Q: What does HSE06-D3(BJ) on r2SCAN+rVV10 geometries give for an antiparallel bilayer of CdI2-type ZnBr2 on SnSe2 in AbC CbA stacking (atomic planes listed from the bottom, A/B/C for anions, layers strained to share one in-plane unit cell) (remark: not checked against measurements; sensitive to the layer spacing, which this method didn't relax)?
A: The total energy relative to the AbC AcB stacking is 89.54 meV per unit cell.

Q: What does r2SCAN+rVV10 give for antiparallel-stacked bilayer MgBr2 (AbC CbA) (stacking written from the bottom layer up, anion sites capitalized) (remark: not checked against measurements)?
A: The total energy relative to the AbC AcB stacking is 50.86 meV per unit cell and the perpendicular distance between facing atomic planes of neighbouring layers is 3.904 Å.

Task: estimate the r2SCAN+rVV10 result for a bilayer of HfSSe (S-Hf-Se from the bottom) with its upper layer shifted 7/12 of the cell's long diagonal from AbC CbA stacking (sites lettered from the bottom, anions in capitals, AbC AcB is at 1/3) (remark: not checked against measurements).
Answer: total energy relative to the AbC AcB stacking 4.54 meV per unit cell, perpendicular distance between facing atomic planes of neighbouring layers 3.193 Å and electrostatic potential jump from the vacuum below to the vacuum above -122.2 mV